DFT results

| compound | symmetry | theory | result |
|---|---|---|---|
| Zr2W3Al | Amm2 | r²SCAN | ρ 11.51 g/cm³; cohesive energy E_c 6.68 eV/atom; density of states at the Fermi energy 0.679 per eV per atom |
| cubic CdS(100) on Cu2ZnSnSe4(100) | - | r2SCAN+rVV10 | work of separation W_sep 1.80 J m⁻²; smallest cross-interface atomic separation 2.24 Å; dipole-induced potential shift at the interface 0.599 eV |
| BaBiO3(001) on a ZnGa2O4(111) substrate, lattice match 3 | - | r2SCAN+rVV10 with HSE06 band edges | valence band offset E_v(film) − E_v(substrate) 1.87 eV; conduction band offset E_c(film) − E_c(substrate) -1.97 eV |
| KH(110) on an orthorhombic CsPbBr3(010) substrate | - | r2SCAN+rVV10 with HSE06 band edges | valence band offset E_v(film) − E_v(substrate) -1.10 eV; conduction band offset E_c(film) − E_c(substrate) 1.74 eV |